Crystal & Method & Remark & Thermodynamic threshold (T = 0 K) [eV] \\
\hline
gas-phase dissociative electron attachment e⁻ + Co(CO)(NO)(NMe3) → Co(CO)(NMe3) + NO⁻ & B2GP-PLYP-D3(BJ)//ωB97X-D3(BJ) & not checked against measurements; spin-contaminated; an electronic state is unsure & 1.46 \\